DFT results

MnPbSc4 [F-43m] | PBE | largest on-site spin moment: 2.330 μB
MoVSe4 [P-6m2], -0.75% biaxial strain in the (0001) plane | rev-vdW-DF2 | largest on-site spin moment: 0.745 μB | strain energy: 1.472 meV atom⁻¹ | average in-plane stress (tensile positive): -1.532 GPa